Computed values

GGA-PBEsol gives a (0001) surface slab of lanthanum bromide (about 11 Å thick, with Cl for the outermost Br) a mean distance to the nearest neighbour of 2.917 Å, a height between the outermost atoms of 9.058 Å and a distance from a replaced site to the nearest atom of the rest of the film of 2.778 Å.